- triclinic Ca4ZrTi3Si4O20 (#2): r2SCAN nearest-neighbour bond length d(Si–O) 1.63 Å, nearest-neighbour bond length d(Ti–O) 1.84 Å, nearest-neighbour bond length d(Zr–O) 2.00 Å, nearest-neighbour bond length d(Ca–O) 2.22 Å